Calculated properties

formula, space group, functional, remark, result
MgCdSe2, P-3m1, GGA-PBEsol, -, G_VRH 21.88 GPa; E_VRH 59.20 GPa; stiffness matrix element C11 100.3 GPa; stiffness matrix element C12 52.38 GPa; stiffness matrix element C13 42.44 GPa
tetragonal KAgC₂, P4₂/mmc, GGA-PBEsol, -, G_VRH 12.99 GPa; E_VRH 33.97 GPa; stiffness matrix element C11 181.1 GPa; stiffness matrix element C12 5.09 GPa; stiffness matrix element C13 5.81 GPa
V7AlN2, Fm-3m, PET-MAD-S 1.6 (machine-learned potential), -, G_VRH 40.63 GPa; E_VRH 114.5 GPa; stiffness matrix element C11 266.7 GPa; stiffness matrix element C12 179.0 GPa; stiffness matrix element C44 38.63 GPa; Poisson's ratio from the Hill-averaged bulk and shear moduli 0.408
monoclinic FeCo₃Au₃, Cm, MACE-MPA-0 (machine-learned potential), -, G_VRH 43.24 GPa; E_VRH 117.6 GPa; Poisson's ratio from the Hill-averaged bulk and shear moduli 0.360; vL (polycrystal) 3.821 km/s; transverse elastic wave velocity in the polycrystal 1.788 km/s; Debye temperature from elastic constants 246.1 K
trigonal CsGeO₆Br, P312, MACE-MPA-0 (machine-learned potential), -, G_VRH 15.55 GPa; E_VRH 41.83 GPa; stiffness matrix element C11 120.5 GPa; stiffness matrix element C12 65.55 GPa; stiffness matrix element C13 9.12 GPa; stiffness matrix element C33 54.48 GPa
tetragonal MgNi₂Ga, P4₂/mmc, MACE-MPA-0 (machine-learned potential), -, G_VRH 41.48 GPa; E_VRH 111.1 GPa; highest Γ-point phonon frequency of the simulation cell 323.3 1/cm; energy relative to the Fm3̄m ordering 20.11 meV atom⁻¹; Poisson's ratio from the Hill-averaged bulk and shear moduli 0.339
orthorhombic Mn₅Fe, Amm2, SevenNet-0 (machine-learned potential), -, G_VRH 65.95 GPa; E_VRH 182.4 GPa; Poisson's ratio from the Hill-averaged bulk and shear moduli 0.383; vL (polycrystal) 6.393 km/s; transverse elastic wave velocity in the polycrystal 2.787 km/s; Debye temperature from elastic constants 424.3 K
orthorhombic Ti₅Nb, Amm2, SevenNet-0 (machine-learned potential), doubtful, G_VRH 10.61 GPa; E_VRH 30.86 GPa; Poisson's ratio from the Hill-averaged bulk and shear moduli 0.455; vL (polycrystal) 4.914 km/s; transverse elastic wave velocity in the polycrystal 1.413 km/s; Debye temperature from elastic constants 185.4 K
monoclinic Zn₂P₂O₇, P2₁/c, MACE-MPA-0 (machine-learned potential), -, G_VRH 44.91 GPa; E_VRH 117.5 GPa; highest Γ-point phonon frequency of the simulation cell 1163 1/cm; Poisson's ratio from the Hill-averaged bulk and shear moduli 0.308; vL (polycrystal) 6.332 km/s; transverse elastic wave velocity in the polycrystal 3.336 km/s
In5AlP4Sb2, Cm, PET-OMAD-S (machine-learned potential), -, "G_VRH 26.80 GPa; E_VRH 69.32 GPa; Poisson's ratio from the Hill-averaged bulk and shear moduli 0.293; theoretical Vickers hardness (Hv, empirical model) 4.047 GPa; vL (polycrystal) 4.322 km/s; transverse elastic wave velocity in the polycrystal 2.337 km/s"
La2SmAg, I4/mmm, MACE-MPA-0 (machine-learned potential), not the ground state, G_VRH 19.87 GPa; E_VRH 50.62 GPa; stiffness matrix element C11 63.92 GPa; stiffness matrix element C12 24.87 GPa; stiffness matrix element C13 27.71 GPa; stiffness matrix element C33 48.84 GPa
Cs2KGaF6, Fm-3m, r²SCAN, -, G_VRH 20.71 GPa; E_VRH 52.77 GPa; stiffness matrix element C11 75.65 GPa; stiffness matrix element C12 20.47 GPa; stiffness matrix element C44 17.08 GPa
rhombohedral Cu₄Al₃, R3, PET-MAD-S 1.6 (machine-learned potential), -, G_VRH 30.39 GPa; E_VRH 83.80 GPa; energy relative to the Immm phase 28.77 meV atom⁻¹; Poisson's ratio from the Hill-averaged bulk and shear moduli 0.379; vL (polycrystal) 5.024 km/s; transverse elastic wave velocity in the polycrystal 2.219 km/s
tetragonal AlW₄Mo₅, P4/mmm, MACE-MPA-0 (machine-learned potential), -, G_VRH 112.5 GPa; E_VRH 296.6 GPa; stiffness matrix element C11 483.8 GPa; stiffness matrix element C12 204.1 GPa; stiffness matrix element C13 183.8 GPa; stiffness matrix element C33 364.5 GPa
tetragonal Ce₂CuRuSi₂, P4̄m2, MACE-MPA-0 (machine-learned potential), -, G_VRH 22.18 GPa; E_VRH 59.88 GPa; stiffness matrix element C11 109.3 GPa; stiffness matrix element C12 39.65 GPa; stiffness matrix element C13 47.21 GPa; stiffness matrix element C33 110.4 GPa
tetragonal CrPd₅Cu₂, I4/mmm, MACE-MPA-0 (machine-learned potential), not the ground state, G_VRH 53.87 GPa; E_VRH 143.8 GPa; stiffness matrix element C11 195.2 GPa; stiffness matrix element C12 105.8 GPa; stiffness matrix element C13 132.8 GPa; stiffness matrix element C33 170.0 GPa